Task: estimate the HSE06 (partly with r2SCAN force constants) + T-matrix and Boltzmann transport result for Y on Al's site in zinc-blende AlP [F-43m] (neutral, 1e20 defects/cm³) (remark: the same calculation in r2SCAN missed its lab check; from a small supercell, whose images affect the defect strongly).
Answer: lattice thermal conductivity at 200 K 58.6 W/(m K), lattice thermal conductivity at 400 K 34.7 W/(m K) and lattice thermal conductivity at 600 K 24.9 W/(m K)

Task: estimate the r2SCAN + a Boltzmann size-effect model result for C54 titanium digermanide (top surface (111), transport along [1-10], monocrystalline, completely diffuse boundary scattering, a shortest and c longest lattice parameter) (remark: not checked against measurements; its bulk resistivity comes from a calculation that missed its lab check).
Answer: thin-film resistivity at 295 K (5 nm thick) 28.1 μΩ cm, thin-film resistivity at 295 K (10 nm thick) 21.4 μΩ cm and thin-film resistivity at 295 K (20 nm thick) 17.7 μΩ cm